* In₄La₃Ba (Pmma, No. 51): r2SCAN closest La–In contact distance 3.35 Å, closest Ba–In contact distance 3.60 Å
* Zn₂Ni₂Mn (C2/m, No. 12): r2SCAN average volume per atom 12 A^3/atom
* CaFe3Al9 (C2/m): r2SCAN (remark: metallic, and in good metals electrons carry most of the heat) B/G 1.34, longitudinal wave velocity 7.34 km/s, vt 4.49 km/s, average acoustic velocity 4.96 km/s, Debye characteristic temperature 596 K, minimum lattice thermal conductivity 1.5 W m-1 K-1
* AgYFr₂Cl₆ (Fm3̄m, No. 225): r2SCAN+rVV10 closest Y–Cl contact distance 2.62 Å, closest Ag–Cl contact distance 2.71 Å, closest Fr–Cl contact distance 3.77 Å
* GaNiTlO₄ (Imma, No. 74): r2SCAN+U largest on-site spin moment (sphere-integrated) 1.70 μB, total energy of the lowest non-AM ordering minus that of the lowest AM ordering -8.8 meV per magnetic atom
* Sc₆SiBi₂ (P6̄2m, No. 189): r2SCAN EFG Vzz (Si) -2.70 ×10²¹ V/m², asymmetry parameter of the electric field gradient at Si 0.00, EFG Vzz (Bi) 2.28 ×10²¹ V/m², asymmetry parameter of the electric field gradient at Bi 0.00, magnitude of e²qQ/h at the Bi site 23.3 MHz, highest nuclear quadrupole resonance frequency of bismuth 3.88 MHz
* Ag₂Pt₂La₇ (Imm2, No. 44): r2SCAN closest La–Pt contact distance 2.99 Å, closest La–Ag contact distance 3.16 Å
* GaMn₃Ti₄ (P4/mmm, No. 123): r2SCAN Im ε_inter at ħω = 3 eV 24, Im ε_inter at ħω = 5 eV 9.2
* Ag₂LiAsS₄ (I4̄2m, No. 121): r2SCAN Ag 4d electron count per atom (filled states) 9.8, occupied Ag 4d band center relative to the valence band maximum -3.10 eV, As 4s electron count per atom (filled states) 1.4, occupied As 4s band center relative to the valence band maximum -13.28 eV, As 4p electron count per atom (filled states) 2.7, S 3p electron count per atom (filled states) 4.8
* Mn₂BiRbCl₈ (P1̄, No. 2): r2SCAN+U+rVV10 shifted to the HSE06 gap 589 nm refractive index along an indicatrix axis inclined at 24° to a 1.89, index of refraction at 39° to the b-axis for a wavelength of 589 nm 1.93, refractive index (589 nm, 42° from c) 1.96
* VF₄ (Pbam, No. 55): r2SCAN+U+rVV10 shifted to the HSE06 gap refractive index na at 589 nm 1.75, n (E ∥ b, λ = 589 nm) 1.70, index of refraction along c at a wavelength of 589 nm 1.66
* InAuY₄O (Cmcm, No. 63): r2SCAN real part of the dielectric constant at a wavelength of 633 nm -2.0, optical dielectric constant (imaginary part, 633 nm) 18
* TaCuO₃F (P1̄, No. 2): r2SCAN elastic stiffness constant C11 227 GPa, elastic stiffness constant C12 54.6 GPa, elastic stiffness constant C13 81.7 GPa, elastic stiffness constant C22 172 GPa, elastic stiffness constant C23 75.6 GPa, elastic stiffness constant C33 306 GPa
* Hg₂SiS₄ (I4̄2m, No. 121): r2SCAN+rVV10 conduction-band density-of-states effective mass 0.22 m0, effective density of states in the conduction band at 300 K 2.6e+18 cm⁻³, energy separation to the next conduction band 2.61 eV, hole effective mass 0.88 m0, hole DOS mass mdh 1.7 m0, NV (300 K) 5.4e+19 cm⁻³
* Cu₂SrF₈ (C2/m, No. 12): r2SCAN+rVV10 B 8.9 GPa
* K2ZrAs2O6 (P-3m1): r2SCAN E_form -2.2 eV/atom